Computed values

| formula | space group | case | method | remark | shortest As–neighbor distance in the first coordination shell [Å] | longest center-to-vertex distance in the As coordination polyhedron [Å] |
|---|---|---|---|---|---|---|
| NaYAs₂O₇ | C2 | -1% uniaxial strain along [100] | r²SCAN | doubtful: two programs disagree under PBEsol | 1.663 | 1.753 |
| NaGaAs | C2/m | - | HSE06 | - | 2.527 | 3.038 |